Ra2TeH2(101) surface (I4/mmm, #139), 4.2 Å thick layer by TPSS => valence band maximum below the vacuum level 3.19 eV
Co3AlSi5(110) surface (C2/c, #15), 9.7 Å thick layer by PBEsol => surface energy 2.30 J/m²
VRuCoGa(110) surface (F-43m, #216), 8.2 Å thick layer by r2SCAN (remark: doubtful) => density of states N(E) averaged over approximately EF ± 0.2 eV 0.572 states/eV per atom, spin polarization near the Fermi level 5.16 %, largest single-site spin moment (m_max) 1.320 μB
InGa2 (Fd-3m, #227) by HSEsol (remark: doubtful) => density of states N(E) averaged over approximately EF ± 0.4 eV 0.426 states/eV per atom
Zr4TiZn(010) surface (Cmmm, #65), 12.9 Å thick layer by HSE06 => density of states N(E) averaged over approximately EF ± 0.2 eV 1.138 states/eV per atom
Cs2AgNbSe4 (Fddd, #70), Ti substituting for Nb (Ti_Nb), 1 out of 4 by r2SCAN => length of lattice vector a 6.146 Å, cell length b 14.63 Å, lattice parameter c 25.70 Å, average distance from the dopant site to its 4 nearest neighbors 2.396 Å, relative change in volume per atom -0.173 %
Rh2ZnSn4(10-11) surface (R-3m, #166), 3.7 Å thick layer by HSE06 => calculated energy gap 0.00 eV
In4AlP2As3 (Imm2, #44), neutral antisite In on the As sublattice (In_As) (site 3 of 3), 30-atom cell, μi = μi(pure element) by HSE06 (remark: doubtful: it includes the strain energy of another functional's geometry) => defect formation enthalpy ΔHf 3.43 eV
Sr2Ni4SnSb3 (P-4m2, #115), neutral antisite Sn on the Ni sublattice (Sn_Ni) (site 1 of 3), cell size N_atoms = 30 by PBEsol => density of states N(E) averaged over approximately EF ± 0.4 eV 0.508 states/eV per atom
V7Pt (I4/mmm), (100) surface, 8.4 Å film by r2SCAN => surface energy 2.82 J/m²
Ti3GeO8 (P2, #3), P substituting for O (P_O) (site 4 of 4), 1 out of 32 by HSE06 => calculated widest band gap in the vicinity of the Fermi level 1.913 eV, calculated electronic gap between occupied and empty levels 0.000 eV
Ga3AlN3P (P3m1, #156), neutral missing Ga atom (v_Ga) (site 4 of 6), cell size N_atoms = 48 by mBEEF => density of states N(E) averaged over approximately EF ± 0.4 eV 0.171 states/eV per atom
Dy2CuGa (P4/mmm, #123) by HSE06 (remark: not the ground state) => net spin moment 2.64 Bohr magnetons per atom
ScAsS3 (P2_1/m, #11) by LDA (remark: doubtful: it includes the strain energy of another functional's geometry) => formation energy per atom -1.13 eV/atom
Zn7Al (C2/m, #12), neutral H in an interstitial position (H_i), cell size N_atoms = 32 by r2SCAN => largest displacement of a host atom 0.163 Å
BaZnBiSb(100) surface (I4/mmm, #139), 4.5 Å thick layer by HISS => calculated lowest direct band-gap energy E_dir 0.899 eV